DFT results

compound & functional & remark & standard deviation over sites beside voids of the energy as two hydroxyls less that as the whole molecule [eV] \\
\hline
one extra H2O molecule (intact or dissociated into two OH groups) in a-InGaZnO₄ (cooling rate 270 K/ps) & r²SCAN & a learned potential made the glass; not checked against measurements, and a related check on crystals missed & 0.37 \\